DFT results

Compound	Case	Theory	Remark	Transition level above valence band of Ge (+1/0) [eV]
regular Ge-Ge bond with an additional O atom near the interface of GeO2 on Ge(001) after nitridation of the GeO2	at a depth of 1.1 Å in the Ge from interface 2	TASK	one site in one model; one charge is only metastable; the defect moves or rebonds away from this site; the same calculation in HSE06 missed its lab check	-1.62